crystal	symmetry	system	method	remark	result
tetragonal Ti<sub>2</sub>N	#136	solute Ru atoms, rich limits from the elemental reference phases or the onset of spontaneous vacancy formation, neglecting secondary compound phases	optB86b-vdW on r2SCAN geometries	not checked against measurements; a lower, disordered structure isn't counted; this route is in doubt	equilibrium activation energy of diffusion as an interstitial, from its most stable site (Ti-rich) 2.49 eV; equilibrium activation energy of diffusion as an interstitial, from its most stable site (N-rich) 4.67 eV
orthorhombic TiSi<sub>2</sub>	#70	solute Li atoms, rich limits from the elemental reference phases or the onset of spontaneous vacancy formation, neglecting secondary compound phases	optB86b-vdW on r2SCAN geometries	not checked against measurements	equilibrium activation energy of diffusion as an interstitial, from its most stable site (Ti-rich) 2.09 eV; equilibrium activation energy of diffusion as an interstitial, from its most stable site (Si-rich) 1.78 eV
hexagonal NbN	#187	solute Si atoms, rich limits from the elemental reference phases or the onset of spontaneous vacancy formation, neglecting secondary compound phases	DFT-r2SCAN	not checked against measurements	equilibrium activation energy of diffusion as an interstitial, from its most stable site (Nb-rich) 7.25 eV; equilibrium activation energy of diffusion as an interstitial, from its most stable site (N-rich) 8.65 eV
cubic TiC	#225	solute Ni atoms, rich limits from the elemental reference phases or the onset of spontaneous vacancy formation, neglecting secondary compound phases	DFT-r2SCAN	not checked against measurements	equilibrium activation energy of diffusion as an interstitial, from its most stable site (Ti-rich) 3.58 eV; equilibrium activation energy of diffusion as an interstitial, from its most stable site (C-rich) 3.66 eV
cubic ZrN	#225	solute Sn atoms, rich limits from the elemental reference phases or the onset of spontaneous vacancy formation, neglecting secondary compound phases	RPBE on r2SCAN geometries	not checked against measurements	equilibrium activation energy of diffusion as an interstitial, from its most stable site (Zr-rich) 9.00 eV; equilibrium activation energy of diffusion as an interstitial, from its most stable site (N-rich) 10.97 eV
trigonal Ta<sub>2</sub>N	#162	solute Li atoms, rich limits from the elemental reference phases or the onset of spontaneous vacancy formation, neglecting secondary compound phases	DFT-r2SCAN	not checked against measurements	equilibrium activation energy of diffusion as an interstitial, from its most stable site (Ta-rich) 4.91 eV; equilibrium activation energy of diffusion as an interstitial, from its most stable site (N-rich) 6.46 eV
cubic NbC	#225	solute Co atoms, rich limits from the elemental reference phases or the onset of spontaneous vacancy formation, neglecting secondary compound phases	DFT-r2SCAN	not checked against measurements; this route is in doubt	equilibrium activation energy of diffusion as an interstitial, from its most stable site (Nb-rich) 4.00 eV; equilibrium activation energy of diffusion as an interstitial, from its most stable site (C-rich) 4.06 eV
tetragonal MoSi<sub>2</sub>	#139	solute Ge atoms, rich limits from the elemental reference phases or the onset of spontaneous vacancy formation, neglecting secondary compound phases	DFT-r2SCAN	not checked against measurements; may not be converged with the cell's size; a lower, disordered structure isn't counted; this route is in doubt	equilibrium activation energy of diffusion as an interstitial, from its most stable site (Mo-rich) 6.89 eV; equilibrium activation energy of diffusion as an interstitial, from its most stable site (Si-rich) 6.19 eV
hexagonal TaN	#187	solute Ru atoms, rich limits from the elemental reference phases or the onset of spontaneous vacancy formation, neglecting secondary compound phases	optB86b-vdW on r2SCAN geometries	not checked against measurements	equilibrium activation energy of diffusion as an interstitial, from its most stable site (Ta-rich) 9.42 eV; equilibrium activation energy of diffusion as an interstitial, from its most stable site (N-rich) 12.09 eV
MoN	Pnma	dissolved Ag, rich limits set by the pure elements or spontaneous vacancies, ignoring other compounds	optB86b-vdW on r2SCAN geometries	not checked against measurements; the perfect host can distort, which makes this less sure; this route is in doubt	equilibrium activation energy of diffusion as an interstitial, from its most stable site (Mo-rich) 8.53 eV; equilibrium activation energy of diffusion as an interstitial, from its most stable site (N-rich) 9.61 eV
cubic W	#223	solute Ru atoms	optB86b-vdW on r2SCAN geometries	the same calculation in r2SCAN missed its lab check	equilibrium activation energy of diffusion as an interstitial, from its most stable site 7.18 eV
tetragonal Ta	#136	solute Ru atoms	RPBE on r2SCAN geometries	the same calculation in r2SCAN missed its lab check	equilibrium activation energy of diffusion as an interstitial, from its most stable site 4.18 eV